DFT results

Calculations on a Ga atom (neighbours O at 1.84, 1.86, 1.90 and 1.92 Å; nearest metal In at 3.04 Å; 5.0 Å from the defect) at an O vacancy (charge +1; the missing O was bonded to 1 In, 1 Ga and 1 Zn; nearest metals In at 2.3 Å, Zn at 2.3 Å, Ga at 2.6 Å, Zn at 3.2 Å and Zn at 3.4 Å) in amorphous InGaZnO4 of low density (5.53 g/cm³) with r2SCAN (remark: a learned potential made the glass; it may ionize in a larger cell) yield a site-projected s spin magnetisation (PAW sphere) of 0.004 electrons, an on-site p spin magnetisation within the PAW radius of 0.002 electrons and a net spin of d character in the atom's projector augmented-wave sphere of 0.000 electrons.